Computed values

Calculations on a S_Se⁰ center in WSSe (R3m) (36 atoms per supercell, pure elements as reference) with PBE+D3(BJ) yield a formation enthalpy of -0.6 eV.
With WC, we obtain for NbTaLi₂O₆ (R3̄) a hole conductivity effective mass (directional harmonic mean) of 1.821 m0.
With PBEsol, we obtain for a Fe_Si center (site 1 of 4) in GeSi₂N₄ (Pm) (1/8 substitution) a cell spin magnetic moment of 4 μ_B and a maximum site-projected spin moment of 2.964 μ_B.
With optB88-vdW, we obtain for Y substituting for Sr in SrAl4 (I4/mmm) (1 in 5) a density of states within about 0.4 eV of the Fermi energy of 0.336 states/eV per atom.
Calculations on a Mn_Mo center in TaMo₂WN₄ (P6̄m2) (1/8 substitution) with r2SCAN+rVV10 yield a density of states within about 0.4 eV of the Fermi energy of 0.295 states/eV per atom, a spin polarisation in the vicinity of the Fermi level of 0.59 %, a cell spin magnetic moment of 2.589 μ_B and a maximum site-projected spin moment of 3.555 μ_B.
Calculations on an As_Sn⁰ center in cadmium tin arsenide (R3̄m) (periodic cell with 28 atoms) with TPSS yield a density of states within about 0.4 eV of the Fermi energy of 0.516 states/eV per atom.
With PBE, we obtain for ZrGeSi₄N₈ (F4̄3m) a ⟨ε∞⟩ of 6.554, a zero-frequency electronic refractive index (directional average) of 2.560 and a birefringence n∥ − n⊥ relative to the optic axis of 0.000.
With LDA, we obtain for Cd₃ZnSe₄O₁₂ (P1̄) an average electron effective mass of 0.55 m0.